DFT results

## Ti (P63/mmc), Zn on Ti's site at the I2 stacking fault on (0001)
DFT-r2SCAN results
remark: this method missed its lab check; this method probably overstates the magnetism
change in fault energy per 1% of sites, estimated for a dilute random solid solution: -16.4 mJ/m²